Calculated properties

Task: estimate the HSE06+D3(BJ) result for a neutral Se-site vacancy (site 1 of 4) in SnPt$_2$S$_2$Se$_4$ [Cm, #8] (36-atom cell).
Answer: theoretical energy gap between occupied and unoccupied states 0.720 eV

Q: What does HSEsol give for the Tl$_3$SeF(010) surface [P2$_1$/m, #11] (8.5 Å film)?
A: The theoretical smallest direct gap is 2.263 eV.

Task: estimate the PET-MAD-S 1.6 (machine-learned potential) result for FrLiHgS$_2$ [I$\bar{4}$m2, #119].
Answer: E$_f$ -1.02 eV per atom

Task: estimate the PET-OMat-S (machine-learned potential) result for Ta3TiC3Si [Cm].
Answer: K$_0$ 171 GPa

Q: What does RS-DDH give for Sb at the Ni position in rutile NiF$_2$ [P4$_2$/mnm, #136] (1 in 8)?
A: The theoretical maximum gap around the Fermi energy is 3.530 eV, the net spin magnetisation per cell is 3 Bohr magnetons and the largest on-site spin moment is 1.802 Bohr magnetons.
Experiment gives undoped NiF2 (P42/mnm) a band gap of 9.0 eV.

Task: estimate the r2SCAN result for Pb at the In position (site 1 of 2) in bixbyite In$_2$O$_3$ [Ia$\bar{3}$, #206] (1 in 16).
Answer: lattice parameter a 10.21 Å, mean dopant–neighbour distance over the 6 closest atoms 2.273 Å and relative variation of the volume per atom 1.497 %

Task: estimate the HSE06 result for a neutral Ag-on-Mg antisite defect (12-fold site) in BaMg$_6$Ag$_4$ [P$\bar{6}$m2, #187] (33-atom cell).
Answer: near-Fermi-level density of states (DOS, window half-width ≈ 0.4 eV) 0.467 states/eV per atom

Q: What does r2SCAN give for Na at the Ti position in CaTi$_2$O$_4$ [Cmcm, #63] (12.5% Na)?
A: The near-Fermi-level density of states (DOS, window half-width ≈ 0.4 eV) is 0.300 states/eV per atom.